Computed values

## Pt$_2$Rh in I4$_1$/amd, (0 0 1) face, 11.6 Å film
GGA-PBEsol results
work function: 5.54 eV

## BiPd$_3$ in Pmma, (1 0 0) face, 11.7 Å film
r²SCAN results
work function: 4.52 eV

## Al$_6$Zn$_2$Rh in P$\bar{6}$2m, (10$\bar{1}$0) face, 12.3 Å film
LDA results
work function: 4.33 eV

## NbTiZr$_2$N$_4$ in P4mm, (1 1 0) face, 4.4 Å film
vdW-DF3-opt2 results
work function: 3.26 eV

## NbWMo4 in Cmm2, (100) surface, 9.5 Å film
r²SCAN results
work function: 4.01 eV

## InNi$_2$Lu$_2$ in P4/mbm, (1 0 0) face, 7.2 Å film
HISS+SOC results
work function: 3.26 eV

## AlCu$_2$, film, in (10$\bar{1}$0) orientation,, about 11 Å thick ({211} on the underlying cubic axes), with Ag for the outermost Al
GGA-PBEsol results
work function: 4.48 eV

## Rh$_5$W in Amm2, (0 1 0) face, 4.1 Å film
GGA-PBEsol results
work function: 4.57 eV